Within DFT-HSE06, monoclinic Li2CuRhO4 [P2/m, #10] is found to have a largest magnitude of the magnetisation integrated over one Cu-centred atomic sphere of 0.69 Bohr magnetons and a largest magnitude of the magnetisation integrated over one Rh-centred atomic sphere of 0.60 Bohr magnetons.

Within DFT-HSE06, Ra2LuIrO6 [Fm-3m] is found to have a largest magnitude of the magnetisation integrated over one Ir-centred atomic sphere of 0.92 Bohr magnetons and a largest magnitude of the magnetisation integrated over one O-centred atomic sphere of 0.11 Bohr magnetons.

orthorhombic NiPd3O6 [Cmmm, #65] was studied in DFT-HSE06, where its largest magnitude of the magnetisation integrated over one Ni-centred atomic sphere equals 1.74 Bohr magnetons.

tetragonal Sr3MnO5 [I4/mcm, #140] was studied in DFT-HSE06, where its largest magnitude of the magnetisation integrated over one Mn-centred atomic sphere equals 2.32 Bohr magnetons.

AgCd(SO4)2 [C2/m] was studied in DFT-HSE06, where its largest magnitude of the magnetisation integrated over one Ag-centred atomic sphere equals 0.55 Bohr magnetons.

Within DFT-HSE06, monoclinic K2VCl4F2 [C2/m, #12] is found to have a largest magnitude of the magnetisation integrated over one V-centred atomic sphere of 0.75 Bohr magnetons.

Within DFT-HSE06, Ag2Cu2Cl5 [P21/m] is found to have a largest magnitude of the magnetisation integrated over one Cu-centred atomic sphere of 0.38 Bohr magnetons.

tetragonal BiCoO3 [P4mm, #99] was studied in DFT-HSE06, where its largest magnitude of the magnetisation integrated over one Co-centred atomic sphere equals 2.80 Bohr magnetons and its largest magnitude of the magnetisation integrated over one O-centred atomic sphere equals 0.37 Bohr magnetons. As measured, it has an ordered moment of 3.24 μB (tetragonal, for Co).

Within DFT-HSE06, La3CeCu2O8 [P4mm] is found to have a largest magnitude of the magnetisation integrated over one Ce-centred atomic sphere of 0.39 Bohr magnetons.

Ag2NiGaF8 [P2/m] was studied in DFT-HSE06, where its largest magnitude of the magnetisation integrated over one Ni-centred atomic sphere equals 1.77 Bohr magnetons, its largest magnitude of the magnetisation integrated over one Ag-centred atomic sphere equals 0.33 Bohr magnetons and its largest magnitude of the magnetisation integrated over one F-centred atomic sphere equals 0.14 Bohr magnetons.

KCr3O5 [C2/m] was studied in DFT-HSE06, where its largest magnitude of the magnetisation integrated over one Cr-centred atomic sphere equals 2.48 Bohr magnetons.

PaGeV2O8 [Cmm2] was studied in DFT-HSE06, where its largest magnitude of the magnetisation integrated over one V-centred atomic sphere equals 1.48 Bohr magnetons.